Simulation summary

With r²SCAN, we obtain for Li5Ba [P6/mmm] a V/N of 29.9 Å^3/atom.